formula; system; theory; remark; result
Al-site Si near the a-Al2O3/a-InGaZn4O7 interface; 0.5 Å into the amorphous Al2O3 from interface 1, at a site bonded to 5 O, Fermi level at the VBM of amorphous InGaZn4O7, against Si and fcc Al; HISS; "one site in one model; a hybrid's energy for a metal is a doubtful reference; not checked against measurements"; defect formation energy E_f for q = +1 -1.98 eV
oxygen interstitial near the heterointerface of an amorphous HfO2 film on amorphous In2O3; in a-HfO2, 0.3 Å from interface 2, nearest neighbours 1 Hf + 2 O (q = +2) and 3 Hf (q = -2), EF at the top of the a-In2O3 valence band, vs. O2 molecules; HISS; "one site in one model; not checked against measurements"; "defect formation energy E_f for q = +2 -1.59 eV; defect formation energy E_f for q = +1 -0.16 eV; defect formation energy E_f for q = 0 0.48 eV"
oxygen interstitial near the heterointerface of an amorphous SiO2 film on amorphous InGaZnO4; 4.7 Å into the amorphous InGaZnO4 from interface 1, bonded to 1 Ga + 1 In + 1 O at charge +2, bonded to 2 Ga + 2 In at charge -2, Fermi level at the VBM of amorphous InGaZnO4, against O2 molecules; HISS; "one site in one model; the defect moves or rebonds away from this site; not checked against measurements"; defect formation energy E_f for q = 0 0.98 eV
H_i defect in amorphous In-W-Zn oxide, cation ratio In:W:Zn = 3:1:2; 4-site average, 2 In and 1 Zn neighboring the hydroxyl O, EF = EC, ½H2 reference; HSE06; "a learned potential made the glass; not checked against measurements; single trapped electrons weren't searched, and may be lower in hybrids"; E^f (q = +1) -0.30 eV
F_i defect in amorphous In-Ga-Zn oxide, cation ratio In:Ga:Zn = 2:1:3; site where it relaxes to a fluoride ion in charge state -1, F coordinated to two Zn atoms at 2.06 and 2.06 Å, EF at the CBM, relative to ½F2; r2SCAN; "a learned potential made the glass; not checked against measurements; one site in one model; includes a lasting rearrangement of the glass"; E^f (q = -1) -3.09 eV
SiH2I adsorbed on Ni/Si-terminated NiSi(111) precovered with 0.6 iPr-dad per nm²; 1.54 nm² cell, iPr-dad: 1,4-diisopropyl-1,4-diazabutadiene; optB88-vdW//rev-vdW-DF2; the same calculation in rev-vdW-DF2 missed its lab check on clean surfaces; formation energy relative to SiH4(g), HI(g) and H2(g) -1.98 eV
N(CH3)2 adsorbed on the mixed aluminum/cobalt-terminated (110) face of CoAl already carrying 14.3 aluminum adatoms per square nanometer; cell cross-section 0.91 nm^2; optB88-vdW//rev-vdW-DF2; the same calculation in rev-vdW-DF2 missed its lab check on clean surfaces; "formation energy relative to CH4(g), NH3(g) and H2(g) 0.27 eV; ΔΔE_ads vs. clean surface (positive = weaker binding) -0.89 eV"
interstitial F in amorphous In-Ga-Zn oxide (In:Ga:Zn = 4:1:1); at a site where it rests at charge -1 as a fluoride ion, with F bonded to Zn at 2.02 Å, Zn at 2.14 Å, In at 2.26 Å, Fermi level at the conduction band minimum, against ½F2; DD-PBE0; "a learned potential made the glass; not checked against measurements; one site in one model; includes a lasting rearrangement of the glass"; E^f (q = -1) -3.54 eV